Simulation summary

Calculations on the Lu/AlGaAs2(001) contact with r2SCAN with HSE06 band edges (remark: this method failed a lab check: a barrier's change between two contacts on one III–V crystal; this method failed a lab check: a barrier's change between two nitrides or other such compounds on Si or Ge) yield an electron Schottky barrier of 0.35 eV and a hole Schottky barrier of 1.38 eV.

With r2SCAN+rVV10 with HSE06 band edges, we obtain for SiO2(10-10) (P3221) contacted by La10Si8O3(10-10) (P6/mmm) (remark: this method failed a lab check: a barrier's change between two metals on one substrate) an electron Schottky barrier of 3.00 eV and a hole Schottky barrier of 4.87 eV.

With r2SCAN with HSE06 band edges, we obtain for the GdB2/Ge(110) contact (remark: this method failed its lab check; 4f levels left out) an electron Schottky barrier of 0.54 eV and a hole Schottky barrier of 0.11 eV.

With r2SCAN with hybrid band edges, we obtain for a-Nd0.6Ti0.4O1.7 on top of GaN (remark: a learned potential made the glass; this method failed a lab check: barrier for electrons; 4f levels left out) a conduction band offset of Nd0.6Ti0.4O1.7 with respect to GaN of 1.408 eV.

With r2SCAN+rVV10 with HSE06 band edges, we obtain for LuVO4(100) (I41/amd) contacted by MoB2(01-12) (R-3m) (remark: this method failed a lab check: a barrier's change between two metals on one substrate) an electron Schottky barrier of 0.47 eV and a hole Schottky barrier of 3.95 eV.

Calculations on the HfZn2/3C-SiC(110) contact with r2SCAN with HSE06 band edges (remark: this method failed its lab check) yield an electron Schottky barrier of 0.85 eV and a hole Schottky barrier of 1.38 eV.

Calculations on the RhO2/Si(111) contact with r2SCAN with HSE06 band edges (remark: this method failed its lab check) yield an electron Schottky barrier of 0.42 eV and a hole Schottky barrier of 0.70 eV.

Calculations on Na2O(111) (Fm-3m) contacted by PtSb(10-10) (P63/mmc) with r2SCAN+rVV10 with HSE06 band edges (remark: this method failed a lab check: a barrier's change between two metals on one substrate) yield an electron Schottky barrier of 2.08 eV and a hole Schottky barrier of 1.51 eV.

Calculations on the HfW2/GaAs(110) contact with r2SCAN with HSE06 band edges (remark: this method failed its lab check) yield an electron Schottky barrier of 0.48 eV and a hole Schottky barrier of 0.75 eV.

With r2SCAN+rVV10 with HSE06 band edges, we obtain for CaZnF4(112) (I41/a) contacted by TiAl(101) (P4/mmm) (remark: this method failed a lab check: a barrier's change between two metals on one substrate) an electron Schottky barrier of 1.51 eV and a hole Schottky barrier of 6.31 eV.

With r2SCAN with HSE06 band edges, we obtain for NbNi3 on Ge(110) (remark: this method failed its lab check) an electron Schottky barrier of 0.54 eV and a hole Schottky barrier of 0.11 eV.

With r2SCAN with HSE06 band edges, we obtain for the PdGa/AlGaN2(10-10) contact (remark: this method failed its lab check) an electron Schottky barrier of 2.13 eV and a hole Schottky barrier of 2.05 eV.